Calculated properties

With DFT-r2SCAN, we obtain for C4 Hf2 Mo1 Zr1 (#47) an atomic volume of 12 Å^3/atom.